First-principles data

Within r2SCAN ΔSCF on r2SCAN+rVV10 geometries, an N atom (in C6H18HfN3; bonded to 2 C and Hf; one of 3 alike) of the adsorbed product of the step O-H* + HfCp(NMe2)3 → O-Hf(NMe2)3* + CpH on α-cristobalite SiO2(101) slab with single (Q3) silanols at a coverage of 4.9 nm⁻² (0.61 nm⁻² coverage) (remark: not checked against measurements; the product may have lower forms) is found to have a N 1s binding energy shift vs. N bound to 2 C and Hf in HfCp(NMe2)3 vapor of 0.14 eV, an initial-state component of the N 1s chemical shift with respect to N with one Hf and 2 C neighbours in cyclopentadienyl tris(dimethylamino)hafnium vapour of 0.54 eV and a ΔBE_final(N 1s) (screening term, vs N bonded to 2 C and Hf in gas-phase HfCp(NMe2)3) of -0.40 eV. Within PBEsol ΔSCF on r2SCAN+rVV10 geometries, an N atom (bonded to 2 C and Sn, and to Ga of the surface; one of 2 alike) of intact adsorbed Sn(NMe2)4 on a-InGaZnO4 (6.9 OH/nm²) (0.86 nm⁻² coverage) (remark: not checked against measurements; one small patch, and a learned potential made the glass; the surface is metastable, as it has a lower form; at best metastable, as a reacted form is lower) is found to have a nitrogen 1s binding energy minus that of nitrogen bonded to 2 carbon atoms and one tin atom in gaseous Sn(NMe2)4 of 0.32 eV. An N atom (in C8H25MoN4; bonded to H, 2 C and Mo) of reacted Mo(NMe2)4 (turned into C8H25MoN4 (with H from the slab, on Ru)) on Ru(0001), with a full layer of H in fcc hollows (coverage 0.99 per nm²) was studied in PBEsol ΔSCF on r2SCAN+rVV10 geometries (remark: not checked against measurements; other products may be lower), where its core-level N 1s binding-energy shift (relative to N bonded to 2 C and Mo in gaseous Mo(NMe2)4, after adding the adsorbate-free surface's work function) equals 1.40 eV. The N_O–N_O complex in β-Ga2O3 (charge +2, on the O site with 3 Ga at 1.84 to 1.94 Å, atom: N with 1 N at 1.25 Å and 2 Ga at 1.99 to 2.18 Å, part of the defect) was studied in r2SCAN ΔSCF (remark: such values missed their lab check; less sure, as charge may have moved towards the hole), where its ΔEB(N 1s) relative to N_O (q = -1) equals 4.86 eV and its N 1s XPS shift due to final-state effects (referenced to nitrogen substituting for oxygen in the -1 charge state) equals -0.04 eV.